First-principles data

Zn3HgS4 in P-43m by PBEsol → mixing enthalpy with respect to F$\bar{4}$3m ZnS and F$\bar{4}$3m HgS 16.88 meV per atom